Calculated properties

When ordered Sr0.5Ca1.5Ge in Pmc2_1 is calculated with PET-OMat-S+D3(BJ) (machine-learned potential), the energy of formation is -0.66 eV/atom.
We ran SevenNet-l3i5 (machine-learned potential) on BaIr2 in P4332 and found that its lowest optical phonon at the zone centre (negative if imaginary) is 49.21 cm⁻¹.
We ran PBEsol on a (110) surface slab of PtPdCu2 (~8 Å thick, outermost Cu replaced by Au) and found that its mean distance to the nearest neighbour is 2.579 Å, its height between the outermost atoms is 7.205 Å and its distance from a replaced site to the nearest atom of the rest of the film is 2.635 Å.
When L12 LaSn3 in Pm-3m is calculated with r2SCAN, the density of states within about 0.4 eV of the Fermi level is 0.512 states/eV per atom.